At the r²SCAN+U level, TiTaO$_{3}$ (space group Pmmn) (remark: the magnetic order is undecided) shows a net magnetic moment μ of 0.10 Bohr magnetons per atom. At the r²SCAN+U level, palladium(IV) oxide (space group P$\bar{3}$m1) shows a net magnetic moment μ of 0.00 Bohr magnetons per atom. According to r2SCAN, TiTa2AgZnSn2Ge (space group P4/m) has a maximum on-site magnetic moment of 0.45 Bohr magnetons, a J$_{s}$ of 0.00 T, an absolute DOS spin polarization at E$_{F}$ of 0.00 % and a min(E$_{non}$-FM) − E$_{FM}$ of -14 meV per magnetic atom. According to r²SCAN+rVV10, Nb$_{5}$S$_{8}$ (space group P312) (remark: the magnetic order is undecided) has a net magnetic moment μ of 0.03 Bohr magnetons per atom. According to r2SCAN, löllingite (iron diarsenide) has a heat of formation of -0.14 eV/atom. In the lab, FeAs2 (Pnnm) shows a formation enthalpy of -44 kJ/mol (orthorhombic). At the r²SCAN+rVV10 level, GeSiN$_{2}$S (space group C2) shows a heat of formation of -0.73 eV/atom. At the r2SCAN level, ScMg2Si2 (space group P21/c) shows a volume of 19.6 Å^3/atom. According to r2SCAN, Ta$_{2}$Cr$_{4}$SiC$_{4}$P (space group Pmma) (remark: the magnetic order is undecided) has a net magnetic moment μ of 0.64 Bohr magnetons per atom. At the r2SCAN level, Fr$_{3}$ScF$_{6}$ (space group Fm$\bar{3}$m) shows a volume of 23.4 Å^3/atom. According to r²SCAN with spin-orbit coupling in second variation, TaMnAl (space group Cmcm) has an orbital moment m$_{L}$ of the most magnetic atom calculated with r²SCAN of -0.005 Bohr magnetons. At the HSE06 level, ZnGe(NH$_{3}$)$_{2}$S$_{3}$ (space group R3) shows a net magnetic moment μ of 0.00 Bohr magnetons per atom. According to r2SCAN, triclinic Mn$_{4}$Al$_{11}$ has a shear modulus of 79 GPa and a Young's modulus (Y) of 185 GPa. At the r²SCAN+U+rVV10 level, CuCoO(AsO$_{4}$) (space group P$\bar{1}$) shows a maximum on-site magnetic moment of 2.92 Bohr magnetons, a J$_{s}$ of 0.00 T and a min(E$_{non}$-FM) − E$_{FM}$ of -35 meV per magnetic atom. At the r2SCAN level, the (001) surface of paramontroseite VO2 (space group Pnma) shows a surface energy of 0.53 J m⁻². At the r²SCAN+rVV10 level, FeSnAs (space group P$\bar{3}$m1) shows a density of 7.02 g/cm3, an energy relative to competing phases of 35 meV atom⁻¹, a cohesive energy of 3.87 eV/atom and a density of states at the Fermi level of 0.42 per eV per atom. At the derived from AFQMC on cohesion (with the RPA's size correction) level, PbGe$_{2}$O$_{6}$ (space group P$\bar{3}$1m) shows a cohesive energy gain due to electron correlation of 2.29 eV/atom. At the r2SCAN level, La2YCuO5 (space group C2/m) shows a volume of 16.8 Å^3/atom. At the r2SCAN level, Hf$_{2}$PtAl (space group Amm2) shows a computed band gap of 0.00 eV. At the r2SCAN level, ZnMnO$_{2}$ (111) (space group I$\bar{4}$2d) (remark: may be polar) shows a surface energy of 1.35 J m⁻². According to r2SCAN, Ni$_{4}$Co$_{4}$RhS$_{8}$ (space group F$\bar{4}$3m) has a density of 5.57 g/cm3, an energy relative to competing phases of 3 meV atom⁻¹, a cohesive energy of 4.41 eV/atom and a density of states at the Fermi level of 0.50 per eV per atom. According to r²SCAN+rVV10, ScGeF$_{7}$ (space group P2$_{1}$) has a density of 3.96 g/cm3 and a cohesive energy of 5.00 eV/atom. According to r²SCAN+rVV10, CoGeS$_{4}$ (space group R$\bar{3}$m) has a density of 4.15 g/cm3, an energy relative to competing phases of 168 meV atom⁻¹, a cohesive energy of 3.84 eV/atom and a density of states at the Fermi level of 0.41 per eV per atom. At the r2SCAN level, Li$_{6}$Nb$_{4}$Mn$_{5}$H$_{30}$ (space group I$\bar{4}$) shows an incompressibility of 101 GPa. At the r2SCAN level, Hf$_{2}$VAu (space group R$\bar{3}$m) shows a heat of formation of -0.27 eV/atom. According to r²SCAN+U, Li$_{2}$FeF$_{4}$ (space group Pbam) has a volume of 10.7 Å^3/atom. At the r²SCAN+U level, Na4Fe2Mo3O14 (space group R3m) shows a spin-spiral stabilization energy relative to the most stable collinear configuration of 14.3 meV per magnetic atom, a turn angle per unit length of the magnetic spiral of 364 ° per nm, a spin-spiral period of 10 Å and an angular deviation δθ from collinearity for the nearest twisted spin pair in the magnetic spiral of 60 °. According to r²SCAN+U, SrMn$_{3}$O$_{4}$ (space group I$\bar{4}$2m) (remark: the magnetic order is undecided) has a net magnetic moment μ of 0.00 Bohr magnetons per atom. According to r2SCAN, Mn$_{4}$Zn$_{5}$Ga (space group P4/m) has a density of 7.23 g/cm3, a cohesive energy of 2.40 eV/atom and a density of states at the Fermi level of 0.261 per eV per atom. At the r2SCAN level, KSmAg$_{6}$Sc$_{3}$NbO$_{12}$ (space group P312) shows a density of 5.78 g/cm3. At the HSE06 level, Ba2ThZr4N8 (space group I4mm) shows a computed minimum direct energy gap of 0.41 eV. According to r²SCAN+rVV10, Ba$_{2}$AuSb (space group Fm$\bar{3}$m) has a net magnetic moment μ of 0.00 Bohr magnetons per atom. At the r2SCAN level, YGaTiO5 (space group Pbam) shows a volume of 11.3 Å^3/atom.